We ran DFT (PBEsol) on Zn on the Ag site in AgCu7 (Fmmm) (1 out of 4) and found that its substitutional energy is -0.7 eV.
When Cu substituting for Zn (next to 4 Ir and 4 Zn) in TaIrZn2 (F-43m) (1 in 16) is calculated with HSE06 hybrid DFT (remark: doubtful: it includes the strain energy of another functional's geometry), the substitutional energy is 0.7 eV.
When Sn on the Zr site (next to 3 S and 3 Se) in a sheet of Zr2TiS3Se3 (1 out of 6) is calculated with DFT (PBEsol), the substitutional energy is 3.6 eV.
When Rh substituting for Al in Ca4Al6O13 (I-43m) (1 in 12) is calculated with rev-vdW-DF2 (remark: doubtful: it includes the strain energy of another functional's geometry), the substitutional energy is 8.6 eV.
We ran PET-OMat-S (machine-learned potential) on Cu substituting for Ni (site 3 of 3) in Pt4PdNi3Ge8 (Cm) (1 in 6) and found that its substitutional energy is 0.8 eV.
When Pt on the Ru site in TaRuRh2 (P4/mmm) (1 out of 8) is calculated with HSE06 hybrid DFT (remark: doubtful: it includes the strain energy of another functional's geometry), the substitutional energy is -1.2 eV.
We ran r2SCAN+D3(BJ)+SOC on In on the Cd site (site 2 of 2) in Cd3ZnS4 (P-4m2) (1 out of 12) and found that its substitutional energy is 1.1 eV.
When Co on the Sn site (6-fold site) in tritin tetraoxide (P2_1/c) (1 out of 12) is calculated with r2SCAN meta-GGA (remark: doubtful: it includes the strain energy of another functional's geometry), the substitutional energy is 3.3 eV.
We ran r2SCAN meta-GGA on Fe on the Cu site (9-fold site) in Sc3Cu4Sn2 (P31m) (1 out of 12) and found that its substitutional energy is 1.1 eV.
We ran MACE-MPA-0 (machine-learned potential) on Cu substituting for Au in CaLaAuZn (F-43m) (1 in 8) and found that its substitutional energy is 1.4 eV.
When Ge on the Al site (next to 6 Al, 2 Pt and 6 Rh) in Rh5PtAl6 (C2/m) (1 out of 18) is calculated with HSE06 hybrid DFT, the substitutional energy is 1.8 eV.
We ran r2SCAN meta-GGA on C on the N site in La2ZnN2 (I4/mmm) (1 out of 10) and found that its substitutional energy is 2.2 eV.
When Cd on the Al site in Al2MnWO8 (Cmmm) (1 out of 4) is calculated with HSE06 hybrid DFT (remark: doubtful: it includes the strain energy of another functional's geometry), the substitutional energy is 8.1 eV.
When In on the Cd site (site 3 of 3) in Rb2Cd5As4 (Cmcm) (1 out of 20) is calculated with HSE06 hybrid DFT, the substitutional energy is 0.5 eV.
When S on the Sb site (site 5 of 7) in In2Ga5Sb7 (P1) (1 out of 14) is calculated with HSE06 hybrid DFT (remark: doubtful), the substitutional energy is 0.4 eV.
We ran DFT (PBEsol) on S substituting for O (5-fold site) in Ba4Ir2O9 (P-3m1) (1 in 18) and found that its substitutional energy is 1.6 eV.